First-principles data

formula & symmetry & method & average distance from the Ru site to its 12 nearest neighbors [Å] \\
\hline
RuCu & C2/m, monoclinic & DFT-PBE & 2.646 \\